Q: What does PET-OMAD-S (machine-learned potential) give for Ba2NBr (C2/m, no. 12)?
A: The Debye temperature (elastic) is 194.6 K.